Simulation summary

Fr₂TlRhF₆(110) (No. 225), 13.1 Å thick film; r2SCAN+SOC; surface energy 0.29 J/m²
Sc₅Co₄Pd(101) (No. 123), 9.1 Å thick film; DFT-PBEsol; surface energy 2.22 J/m²
NbPd₄(100) (No. 87), 6.2 Å thick film; vdW-DF3-opt2 (remark: doubtful: it includes the strain energy of another functional's geometry); surface energy 2.38 J/m²
Ta₈Cr(110) (No. 139), 13.8 Å thick film; MACE-MPA-0 (machine-learned potential); surface energy 2.30 J/m²
SrMg₂PtGa(100) (No. 107), 4.4 Å thick film; HISS+SOC (remark: doubtful: it includes the strain energy of another functional's geometry); surface energy 0.81 J/m²
BaGa₂Al₄(110) (No. 65), 8.6 Å thick film; MACE-MPA-0 (machine-learned potential); surface energy 0.54 J/m²
AuCuF₆(010) (No. 14), 5.5 Å thick film; SevenNet-0 (machine-learned potential); surface energy 0.31 J/m²
FeCoHfSi₂(100) (No. 119), 7.5 Å thick film; PET-OMat-S (machine-learned potential); surface energy 2.46 J/m²
Co2NiCu (P3m1), (11-20) surface, 7.4 Å film; DFT-PBEsol; surface energy 2.67 J/m²
CaSnTeO₆(112̄0) (No. 149), 10.6 Å thick film; DFT-r2SCAN; surface energy 1.47 J/m²
RhGa₄(001) (No. 114), 13.0 Å thick film; SCAN (remark: doubtful: it includes the strain energy of another functional's geometry); surface energy 1.12 J/m²
InSn₃Bi(010) (No. 11), 8.0 Å thick film; MS-PBEl (remark: doubtful: it includes the strain energy of another functional's geometry); surface energy 0.35 J/m²
TiMo(100) (No. 59), 8.9 Å thick film; DFT-PBEsol; surface energy 2.47 J/m²
Be₂HgZn₃S₆(100) (No. 5), 16.7 Å thick film; DFT-PBEsol; surface energy 0.57 J/m²
Pd₃In₂Sb(110) (No. 63), 12.2 Å thick film; DFT-r2SCAN; surface energy 0.93 J/m²
Sc₂Ga₃AlN₆(100) (No. 12), 9.1 Å thick film; HISS+SOC (remark: doubtful: it includes the strain energy of another functional's geometry); surface energy 2.36 J/m²
TiPt₃(100) (No. 139), 9.7 Å thick film; DFT-PBEsol; surface energy 2.61 J/m²
LiBaGaP₂(100) (No. 12), 10.8 Å thick film; DFT-HSE06; surface energy 0.90 J/m²
Zr4CN (I41md), (110) surface, 8.1 Å film; PET-OMat-S (machine-learned potential); surface energy 1.92 J/m²
V(001) (No. 223), 6.5 Å thick film; r2SCAN+D3(BJ)-ATM; surface energy 3.17 J/m² [measured: V (bcc, Im-3m): mean surface energy 2.5 J/m²]
BeHg3S4 (I-42m), (100) surface, 14.0 Å film; r2SCAN+D3(BJ); surface energy 0.71 J/m²
Ba₂InO₃Cl(100) (No. 129), 8.4 Å thick film; SevenNet-0 (machine-learned potential); surface energy 0.58 J/m²
ScCr₂Ga₄(101) (No. 139), 7.8 Å thick film; SOGGA (remark: doubtful: it includes the strain energy of another functional's geometry); surface energy 1.77 J/m²
PtAg₂(101̄1) (No. 164), 4.6 Å thick film; PET-MAD-S 1.6 (machine-learned potential); surface energy 1.43 J/m²